Simulation summary

Crystal; Space group; Case; Functional; Surface energy [J/m2]; lab value
monoclinic ZnCu2SiSeS3 (010); Cm; CuS termination above ZnSiSeS; r²SCAN; 0.60; -
hcp Mg; P63/mmc; (10-11) surface, ending in Mg over Mg; r²SCAN; 0.71; Mg (P63/mmc): mean surface energy 0.79 J/m²
hexagonal GaTa4C3 (10-10); P6_3/mmc; Ga (out of Ta2GaC2) termination above 2 Ta (out of Ta4C2), 2 C (out of Ta2GaC2), Ta2Ga (out of Ta2GaC2), Ta2C2 (out of Ta4C2), Ta2C2 (out of Ta2GaC2) and Ta2GaC2; r²SCAN; 2.31; -
VIr2Al8; Immm; (011) surface, ending in half a plane of V over Al; r²SCAN; 1.95; -
rhombohedral NbInO3 (0001); R-3; In termination above 3 O; r²SCAN; 0.04; -
tetragonal AuRuSc2 (100); P4/mmm; a half layer of Sc termination above RuAu; r²SCAN; 2.04; -
α-Nb2C (100); Pnma; Nb termination above C; r²SCAN; 3.30; -
orthorhombic NiNdC2 (100); Amm2; a half layer of Nd termination above NiC2; r²SCAN; 1.77; -
cubic W7Ti (100); Im-3m; a half layer of W termination above TiW3; r²SCAN; 4.06; -
MoSi2-type Ni2Ta (110); -; Ni2Ta termination above Ni2Ta; r²SCAN; 2.32; -
orthorhombic Ta2S (001); Pbcm; a half layer of S termination above Ta; r²SCAN; 0.70; -
beta-AuSe; C2/m; (001) surface, ending in half a plane of Au over Se; r2SCAN+rVV10; 0.51; -